First-principles data

At the r2SCAN shifted to the HSE06 gap level, Rb₂Cd₃(SO₄)₃(OH)₂·2H₂O [Cmc2₁, no. 36] shows a refractive index at long wavelengths of 1.60, an electronic permittivity of 2.55, a refractive index at 589 nm of 1.61, a birefringence at long wavelengths of 0.016, a birefringence at 589 nm of 0.016 and a Abbe number of 66.

At the r2SCAN+rVV10 shifted to the HSE06 gap level, CsAg₂Br₂Cl [Cmcm, no. 63] shows a refractive index at long wavelengths of 1.86, an electronic permittivity of 3.45, a refractive index at 589 nm of 1.91, a birefringence at long wavelengths of 0.010, a birefringence at 589 nm of 0.005 and a Abbe number of 23.

According to r2SCAN shifted to the HSE06 gap, the sodium lithium zinc fluoride NaLiZn₂F₆ [C2/c, no. 15] has a refractive index at long wavelengths of 1.38, an electronic permittivity of 1.89, a refractive index at 589 nm of 1.38, a birefringence at long wavelengths of 0.011, a birefringence at 589 nm of 0.012 and a Abbe number of 84.

At the r2SCAN+rVV10 shifted to the HSE06 gap level, C30H40Br2O2S2 [P-1] shows a refractive index at long wavelengths of 1.75, an electronic permittivity of 3.05, a refractive index at 589 nm of 1.78, a birefringence at long wavelengths of 0.192, a birefringence at 589 nm of 0.213 and a Abbe number of 28.

At the r2SCAN shifted to the HSE06 gap level, thiospinel CoRh2S4 [Fd-3m] shows a refractive index at long wavelengths of 3.95, an electronic permittivity of 15.6, a refractive index at 589 nm of 3.11, an onset of direct absorption at 1 per μm of 1.57 eV, a calculated onset above band gap of 0.13 eV and an onset of direct absorption at 10 per μm of 1.66 eV.

According to r2SCAN+U shifted to the HSE06 gap, the barium magnesium vanadium fluoride BaMgVF₇ [P2₁/c, no. 14] has a refractive index at long wavelengths of 1.51, an electronic permittivity of 2.29, a refractive index at 589 nm of 1.52, a birefringence at long wavelengths of 0.031, a birefringence at 589 nm of 0.033 and a Abbe number of 83.

According to r2SCAN shifted to the HSE06 gap, potassium chlorite [Cmcm, no. 63] has a refractive index at long wavelengths of 1.63, an electronic permittivity of 2.64, a refractive index at 589 nm of 1.64, a birefringence at long wavelengths of 0.308, a birefringence at 589 nm of 0.324 and a Abbe number of 49.

According to r2SCAN shifted to the HSE06 gap, Rb₂PtCl₂F₄ [I4/mmm, no. 139] has a refractive index at long wavelengths of 1.71, an electronic permittivity of 2.93, a refractive index at 589 nm of 1.75, a birefringence at long wavelengths of 0.220, a birefringence at 589 nm of 0.257 and a Abbe number of 28.

According to r2SCAN shifted to the HSE06 gap, the calcium lutetium silver sulfide CaLuAgS₃ [C2/m, no. 12] has a refractive index at long wavelengths of 2.47, an electronic permittivity of 6.10, a refractive index at 589 nm of 2.63, a birefringence at long wavelengths of 0.036, a birefringence at 589 nm of 0.050 and an onset of direct absorption at 1 per μm of 2.68 eV.

According to r2SCAN shifted to the HSE06 gap+SOC, the thallium zinc iodide Tl₂ZnI₄ [P2₁, no. 4] has a refractive index at long wavelengths of 2.27, an electronic permittivity of 5.15, a refractive index at 589 nm of 2.43, a birefringence at long wavelengths of 0.068, a birefringence at 589 nm of 0.086 and a Abbe number of 9.7.

According to r2SCAN shifted to the HSE06 gap, the lithium tungsten phosphide Li₆WP₄ [P6₃mc, no. 186] has a refractive index at long wavelengths of 2.97, an electronic permittivity of 8.83, a refractive index at 589 nm of 4.59, a birefringence at long wavelengths of 0.207, a birefringence at 589 nm of 1.487 and an onset of direct absorption at 1 per μm of 1.90 eV.

According to r2SCAN+rVV10 shifted to the HSE06 gap, the lanthanum gallium telluride LaGaTe₂ [R3̄m, no. 166] has a refractive index at long wavelengths of 3.20, an electronic permittivity of 10.2, a refractive index at 589 nm of 3.98, a birefringence at long wavelengths of 0.020, a birefringence at 589 nm of 0.022 and an onset of direct absorption at 1 per μm of 1.90 eV.

According to r2SCAN shifted to the HSE06 gap, the actinium bismuth iridium oxide Ac₂BiIrO₈ [P1̄, no. 2] has a refractive index at long wavelengths of 2.26, an electronic permittivity of 5.10, a refractive index at 589 nm of 2.47, a birefringence at long wavelengths of 0.372, a birefringence at 589 nm of 0.517 and an onset of direct absorption at 1 per μm of 2.25 eV.

At the r2SCAN shifted to the HSE06 gap level, CeNF [P4/nmm, no. 129] shows a refractive index at long wavelengths of 2.59, an electronic permittivity of 6.70, a refractive index at 589 nm of 3.00, a birefringence at long wavelengths of 0.289, a birefringence at 589 nm of 0.447 and an onset of direct absorption at 1 per μm of 2.56 eV.

According to r2SCAN+U shifted to the HSE06 gap, ZnNi₂TeO₆ [Pnnm, no. 58] has a refractive index at long wavelengths of 2.00, an electronic permittivity of 4.02, a refractive index at 589 nm of 2.05, a birefringence at long wavelengths of 0.052, a birefringence at 589 nm of 0.051 and a Abbe number of 27.

According to r2SCAN+U shifted to the HSE06 gap, MnAmSbO₆ [P3̄1c, no. 163] has a refractive index at long wavelengths of 2.25, an electronic permittivity of 5.04, a refractive index at 589 nm of 2.49, a birefringence at long wavelengths of 0.032, a birefringence at 589 nm of 0.081 and an onset of direct absorption at 1 per μm of 2.41 eV.